Simulation summary

At the DFT-PBEsol level, Hg3Zn2Te5 (100) [C2] (5.0 Å thick) shows a theoretical minimum direct energy gap of 1.833 eV.
At the hybrid DFT (HSE06) level, wurtz-stannite Ag2HgGeS4 shows an optical absorption threshold at 10 per micron of 3.068 eV, a 589 nm reflectivity of 19.73 %, a real part of the complex refractive index at 589 nm of 2.585, an optical constant k at λ = 589 nm of 0.174, a real part of the complex refractive index at 193 nm of 2.379 and an optical constant k at λ = 193 nm of 1.226.
According to hybrid DFT (HSE06), TiRh4Al5 (110) [P4/mmm] (6.3 Å thick) has a workfunction of 4.51 eV.
At the DFT (r2SCAN) level, MgCdZnSe3 (010) [Imm2] (6.2 Å thick) shows a surface energy γ of 0.47 J/m2.
According to OFR2, a silicon-on-antimony substitution (site 1 of 3) in Ga7P4Sb3 [Cm] (site fraction 1/9) (remark: doubtful: it includes the strain energy of another functional's geometry) has a substitution energy E_sub of 0.13 eV.
According to DFT (r2SCAN), a selenium-on-tellurium substitution (next to 3 Ag and 3 Sb) in Ag4GeSb3Te8 [R-3m] (site fraction 1/16) has a substitution energy E_sub of -0.18 eV.
According to DFT (r2SCAN), WMoSiGe3 [Cm] has a density of states within about 0.4 eV of the Fermi energy of 0.175 states/eV per atom.
According to HSE06+D3, TaSe2H [Cm] has a unit-cell edge length a of 3.398 Å, a unit cell dimension c of 20.26 Å, a density of 8.361 g/cm^3, a ⟨d_NN⟩ of 2.291 Å and an average distance d_avg from Ta to the 3 nearest atoms of 1.962 Å.
At the DFT (r2SCAN) level, Ir3Ni (100) [I4/mmm] (7.5 Å thick) shows a surface energy γ of 3.02 J/m2.
At the mBEEF level, alpha-Pt2Si shows a density of states within about 0.4 eV of the Fermi energy of 0.273 states/eV per atom.
According to DFT (LDA), Hf3In4 [P4/mbm] has a density of states within about 0.4 eV of the Fermi energy of 0.707 states/eV per atom.
According to DFT-PBEsol, RuPtP (110) [F-43m] (11.8 Å thick) (remark: doubtful) has a density of states within about 0.2 eV of the Fermi energy of 0.541 states/eV per atom.
At the r²SCAN+SOC level, Rh4Pt5Zn (110) [P4/mmm] (3.9 Å thick) (remark: doubtful: it includes the strain energy of another functional's geometry) shows a surface energy γ of 2.21 J/m2.
At the DFT (r2SCAN) level, a strontium-on-yttrium substitution (18-fold site) in Y2Pd5Cu5 [Pmmm] (site fraction 1/4) shows a substitution energy E_sub of 0.90 eV.
According to MACE-MPA-0+D3(BJ) (machine-learned potential), H substituting for O (site 3 of 4) in LaTaO4 [Cmc21] (1 in 16) has a substitution energy E_sub of 4.68 eV.
According to WC, CrPtNi3 (100) [C2/m] (19.0 Å thick) has a workfunction of 4.10 eV.
According to PET-OMAD-S (machine-learned potential), In2GaBP4 [Pmm2] has an isotropic shear modulus μ (Hill approximation) of 41.64 GPa, a Young's modulus E in the Hill approximation of 106.8 GPa, a mixing enthalpy with respect to Pmm2 Ga3BP4 and Pmm2 In3BP4 of 29.96 meV atom⁻¹, a Poisson's ratio ν_H in the Hill approximation of 0.282, a H_V (empirical estimate) of 6.288 GPa and a longitudinal wave velocity of the polycrystalline aggregate of 5.524 km/s.
According to DFT (r2SCAN), HgZn2SSe2 [Cm] has a volume of 23.6 A^3/atom.
According to hybrid DFT (HSE06), a carbon-on-nitrogen substitution (site 1 of 4) in InAl2N2As [Cm] (site fraction 1/12) has a substitution energy E_sub of 2.33 eV.
At the hybrid DFT (HSE06) level, RbNaCuP [P21/m] shows a heat of formation of -0.37 eV per atom.
According to DFT-PBEsol, NbPtPd4 [Cmmm] has a density of states within about 0.4 eV of the Fermi energy of 0.706 states/eV per atom, an isotropic shear modulus μ (Hill approximation) of 89.38 GPa, a Young's modulus E in the Hill approximation of 236.5 GPa, a Poisson's ratio ν_H in the Hill approximation of 0.323, a longitudinal wave velocity of the polycrystalline aggregate of 5.088 km/s and a v_t (polycrystal) of 2.602 km/s.
At the rigid-ion Morse (force field) level, CaMgSn2O6 [R3] shows a volume of 12.4 A^3/atom.
According to DFT (LDA), a 2D sheet of SiTe [Cmc21] (3-layer) has a conduction band minimum below the vacuum level of 3.98 eV.
According to WC, Ba2Si (010) [Pnma] (10.5 Å thick) has an ionization energy of 0.98 eV.
At the DFT (LDA) level, Br substituting for Se (next to 2 Mo and 1 Sn) in a sheet of SnMoSe4 (1 in 24) (remark: doubtful: it includes the strain energy of another functional's geometry) shows a substitution energy E_sub of -0.36 eV.
According to PBEsol+DMFT, Mn3Ge (311) [Pm-3m] (4.3 Å thick) has a largest local d moment surviving at long times in the paramagnet of 3.235 μB and a largest equal-time local magnetic moment of any d shell of 3.465 μB.
At the DFT-PBEsol level, Hf4SnC2Se (11-20) [P-6m2] (5.0 Å thick) shows a surface energy γ of 2.28 J/m2.
According to HISS, the (100) surface of Pb3Sn2SeTe4 [I4/mmm] (8.9 Å film) (remark: doubtful: it includes the strain energy of another functional's geometry) has a surface energy γ of 0.20 J/m2.
According to hybrid DFT (HSE06), a 2D sheet of Mo2SeTe3 [P2/m] (2-layer) has an ionization energy of 5.41 eV.
At the BLYP level, LaRuSn [C2/m] (remark: doubtful: it includes the strain energy of another functional's geometry) shows a heat of formation of -0.45 eV per atom.
At the DFT (LDA) level, a 2D sheet of Hf2Zr3Se10 [C2/m] (2-layer) shows a conduction band minimum below the vacuum level of 5.42 eV.
At the DFT (r2SCAN) level, a platinum-on-palladium substitution (site 6 of 7) in Pd13B2 [P-1] (site fraction 1/26) shows a substitution energy E_sub of 0.01 eV.